Bi3O4Br (P4/mmm, No. 123) | MACE-MPA-0 (machine-learned potential) (remark: without LO-TO splitting) | highest zone-center phonon: 479 cm⁻¹
InLuFr2I6 (Fm-3m, No. 225) | SOGGA11 (remark: without LO-TO splitting) | highest zone-center phonon: 113 cm⁻¹
SnSi5 (I-4m2, No. 119) | GFN1-xTB (tight binding) | volume: 23.4 Å³ per atom
BiNaRbKF6 (F-43m, No. 216), using the KRbNaInF6 cell parameters | r2SCAN meta-GGA (remark: without LO-TO splitting) | highest zone-center phonon: 560 cm⁻¹
BiZr2NaTe2 (R-3m, No. 166) | r2SCAN meta-GGA | density of states within about 0.2 eV of the Fermi level: 0.391 states/eV per atom
B2Cl3I3 (Pm), at 4.5 GPa | MGGAC | computed smallest direct gap: 3.401 eV
SrPbBa2O4 (Cmmm, No. 65) | MS0 | computed band gap: 2.70 eV
Cu3MoTi4 (P4/mmm, No. 123) | DFT (PBEsol) | bulk modulus: 148 GPa
GaKMg2S4 (I-42m, No. 121), using the Mg2AgGaS4 cell parameters | PBE0 | computed band gap: 4.93 eV
Na2BeGeSeS3 (P1) | DFT (PBEsol) | highest zone-centre vibration of the computed cell: 554.4 cm⁻¹ | energy of mixing from Na2BeGeSe4 and Na2BeGeS4 in the I-4 structure: 1.06 meV/atom | hole mass (harmonic mean over directions): 0.585 m_e
HgNaRb2F6 (Fm-3m, No. 225) | optPBE-vdW | formation energy: -2.31 eV per atom
CdZn3Be2Se2S2Te2 (P1, No. 1) | r2SCAN+SOC | volume: 22.3 Å³ per atom
SnZn2O4 (I-42m, No. 121) | DFT-LDA (remark: doubtful: it includes the strain energy of another functional's geometry) | formation energy: -1.61 eV per atom
Cu3Pt (C2/m, No. 12), using the PtAu3 cell parameters | DFT (PBEsol) | lowest optical phonon at the zone centre (negative if imaginary): 32.96 cm⁻¹
BaCaAg2Sn2 (Imm2), -1.5% biaxial strain in the (100) plane | r2SCAN meta-GGA | volume: 27.0 Å³ per atom
Ba3NiO4 (R-3c), +1.2% uniaxial strain along [11-20] | rigid-ion Morse (force field) (remark: without LO-TO splitting) | highest zone-center phonon: 631 cm⁻¹
PtAgWV (Pmmm, No. 47) | HSE06 hybrid DFT | volume: 15.0 Å³ per atom
SnPtPd2 (P4/mmm, No. 123) | DFT (PBEsol) | elastic constant C13: 154.5 GPa | elastic constant C33: 267.9 GPa | elastic constant C44: 87.82 GPa | Poisson's ratio (Hill average): 0.337 | longitudinal speed of sound in a polycrystal: 4.588 km/s | transverse speed of sound in a polycrystal: 2.272 km/s
Pt2NbTa7 (Amm2, No. 38) | BEEF-vdW | formation energy: -0.20 eV per atom
ZnSc3C (Pm-3m, No. 221) | DFT-LDA | formation energy: -0.43 eV per atom
Zn3HgS2Se2 (Cmm2, No. 35) | r2SCAN meta-GGA | volume: 22.6 Å³ per atom
Ra4TeSeF4 (Cmmm, No. 65) | SOGGA (remark: doubtful) | hole mass (harmonic mean over directions): 0.668 m_e
VMn2O4 (C2/m, No. 12), using the Zn2VO4 cell parameters | HISS | largest spin moment on one atom: 4.105 μB
Mo6Ge2P (P-62m, No. 189) | optB86b-vdW | density of states within about 0.2 eV of the Fermi level: 0.808 states/eV per atom
CdPSeO2 (C2/m, No. 12) | rVV10 | electron effective mass: 0.29 electron masses
MoSrO4 (I41/amd, No. 141) | HSEsol | computed band gap: 5.38 eV
FeCeGe3 (I4mm, No. 107) | DFT-LDA (remark: doubtful: the average over energy may be far from the value at the Fermi level itself, and can even change the other way) | density of states within about 0.2 eV of the Fermi level: 1.053 states/eV per atom
FeNaO6Cl (P312, No. 149) | LDA+U | largest spin moment on one atom: 1.935 μB
AlZr2Ag (P4/mmm, No. 123) | BEEF-vdW | computed band gap: 0.00 eV
GaSr3O (Pm-3m, No. 221) | DFT (PBEsol) | formation energy: -1.27 eV per atom
AlIn3PAs3 (R3m, No. 160) | r2SCAN meta-GGA | volume: 26.3 Å³ per atom
Li2O (P42/mnm) | HSE06 hybrid DFT | computed band gap: 5.19 eV; vs experiment: Li2O (Fm-3m): band gap = 8.0 eV (single crystal)